Calculated properties

At the r2SCAN level, Tl2F5 (space group C2/c, No. 15) shows a wavelength at the reflectance minimum of 540 nm and a reflectivity at the dip of 0.0 %.
According to r2SCAN, Au2NiAl (space group P4/mmm) has a wavelength at the reflectance minimum of 670 nm and a reflectivity at the dip of 49 %.